DFT results

1. ZrTiN2 (P63/mmc): DFT (r2SCAN) mean atomic volume 10.7 Å3/atom
2. LiSbS2 (Pnma): r2SCAN+D4 mean atomic volume 22.0 Å3/atom